According to HSE06 on r²SCAN geometries, a hydroxyl's O at interstitial H (charge +1) in a-GaZnO (Ga:Zn = 1:1) (remark: such values missed their lab check; a learned potential made the glass; some sites include a lasting rearrangement of the glass) has a mean absolute nuclear quadrupole coupling constant C_Q of oxygen-17 across 32 sites of 6.02 MHz, a smallest magnitude of C_Q = e²qQ/h for ¹⁷O among 32 sites of 2.73 MHz, a ¹⁷O NMR quadrupolar coupling magnitude abs(C_Q), highest of 32 sites of 7.57 MHz, a 1σ width of the distribution of oxygen-17 quadrupolar coupling (C_Q) magnitudes over 32 sites of 1.18 MHz, a site-averaged ¹⁷O quadrupolar coupling magnitude abs(C_Q) over 6 sites bonded to 2 Ga of 7.20 MHz and a mean absolute nuclear quadrupole coupling constant C_Q of oxygen-17 across the 12 sites bonded to 1 gallium and 1 zinc neighbours of 6.41 MHz.
According to TASK on r²SCAN geometries, InN (P63mc) with Sn on 2.78% of the In sites (8.9×10²⁰ cm⁻³) (periodic array of neutral dopants, at the undoped r2SCAN lattice, no spin-orbit coupling) (remark: not checked against measurements) has a height of the Fermi level above the conduction band bottom of 1.540 eV.